compound	space group	theory	density of states at the Fermi level with spin-orbit coupling [per eV per atom]
ScTe4	P4/mcc	r2SCAN+rVV10	0.38
ScSn3	Cmcm	r²SCAN	0.36